First-principles data

[r²SCAN+D3(BJ)] PNO₂F₆ [Cmmm, orthorhombic] (remark: doubtful): mean electron effective mass = 5.74 m_e
[N12] Ta₂Mo₃ [I4/mmm, tetragonal], at the lattice parameters of W₂Mo₃: density of states within about 0.2 eV of the Fermi level = 0.525 states/eV per atom
[PET-OMAD-S (machine-learned potential)] Cu2GaBS4 [I-4]: shear modulus (Hill average) = 45.65 GPa, Young's modulus (Hill average) = 118.8 GPa, highest zone-centre vibration of the computed cell = 609.6 cm⁻¹, energy of mixing from CuBS2 and CuGaS2 in the I-42d structure = 8.975 meV/atom, Poisson's ratio (Hill average) = 0.301, longitudinal speed of sound in a polycrystal = 6.052 km/s
[PET-OMAD-S (machine-learned potential)] Ba₃PbSbSe₂Br [Immm, orthorhombic] (remark: doubtful: the cell and its end members may not have kept one structure): energy of mixing from Ba4SbSe2Br and Pb4SbSe2Br in the I4/mmm structure = 0.184 meV/atom
[r2SCAN] CaIn₂Bi [C2/m, monoclinic] (remark: doubtful: the k-mesh, or the interpolation on it, may be too coarse): lattice constant a = 6.556 Å, lattice constant b = 6.614 Å, lattice constant c = 5.176 Å
[PBEsol] InAl₂P₃ [P3m1, trigonal], -0.5% (0001) biaxial strain: energy relative to the unstrained cell = 0.610 meV/atom, mean in-plane stress, positive in tension = -0.851 GPa
[optB88-vdW] tetradymite-type Hf2PTe2 [R-3m] (remark: without LO-TO splitting): highest zone-center phonon frequency = 335 cm-1
[PBEsol] Na₆OTe₂ [P3̄m1, trigonal] (remark: without LO-TO splitting): highest zone-center phonon frequency = 363 cm-1
[r2SCAN] NaLaVO4 [P4/nmm], -0.75% uniaxial strain along [001] (remark: not the ground state): lowest optical phonon at the zone centre (negative if imaginary) = 68.04 cm⁻¹
[GAM] In₅As₄Sb [R3m, rhombohedral]: lowest optical phonon at the zone centre (negative if imaginary) = 26.73 cm⁻¹
[HSE06] Sr₂PdCuP₂ [P6̄m2, hexagonal]: density of states within about 0.2 eV of the Fermi level = 0.177 states/eV per atom
[PBEsol] Sn₇C [Pmm2, orthorhombic], under uniaxial strain of -0.75% in the [001] direction (remark: without LO-TO splitting): highest zone-center phonon frequency = 494 cm-1